gaseous CoCp(CO)(py)⁺, doublet, cation of: carbonyl(cyclopentadienyl)(pyridine)cobalt by ωB97X-D3(BJ) => sum of Hirshfeld spin populations on C and O of the carbonyl ligand 0.00, Hirshfeld α−β population summed over the C5H5N ligand 0.01